crystal, symmetry, system, theory, result, measured
HfTiF6, Fm-3m, -, DFT-LDA, electronic density of states near the Fermi level (within about 0.2 eV) 0.703 states/eV per atom; spin polarization near the Fermi level 99.98 %; maximum spin magnetic moment on a single atom 1.375 μ_B, -
PuSb (plutonium antimonide), P4/mmm, -, GGA-PBEsol, electronic density of states near the Fermi level (within about 0.2 eV) 2.400 states/eV per atom; mean magnitude of the group velocity on the Fermi surface 1.344 10⁵ m/s; spin polarization near the Fermi level 80.87 %; maximum spin magnetic moment on a single atom 5.263 μ_B, "PuSb (NaCl type, Fm-3m): ordered moment = 0.75 μB (for Pu, ferromagnetic phase)"
CoPd5, P-6m2, "+1.6% biaxial strain in the (0001) plane, other dimensions held", GGA-PBEsol, calculated band gap 0.00 eV, -
Pb4ZnSeTe4, Imm2, -, vdW-DF2, calculated band gap 0.35 eV, -
CdCs2ClI3, Immm, -, BEEF-vdW, volume per atom 47.1 Å³ per atom, -
MoReNb4, Cmmm, at 6 GPa, r2SCAN meta-GGA, electronic density of states near the Fermi level (within about 0.2 eV) 0.545 states/eV per atom, -
baddeleyite titanium(IV) oxide, -, +3% uniaxial strain along [010], HSE06 hybrid DFT, calculated smallest direct gap 3.929 eV; directionally averaged hole effective mass (harmonic mean) 0.993 m_0; E(ε) − E(0) 7.891 meV/atom; uniaxial stress (tension positive) 9.004 GPa, "unstrained TiO2 (anatase, I41/amd): smallest direct gap = 3.5 eV, hole mass = 0.8 m_e"
Si2N2O, Cmc21, +2.4% shear strain between [100] and [010], PBEsol0, calculated band gap 7.24 eV, -
Zr6Ge2N, P-31m, -2% biaxial strain in the (11-20) plane, HSE06 hybrid DFT, volume per atom 20.1 Å³ per atom, -
Ni3Ge4, C2/m, -, GGA-PBEsol, formation energy per atom -0.32 eV/atom, -
SrCa2In2As4, P-1, C2/m order, GGA-PBEsol, volume per atom 28.3 Å³ per atom, -
VSnS3Se, Pm, -, rVV10, volume per atom 22.0 Å³ per atom, -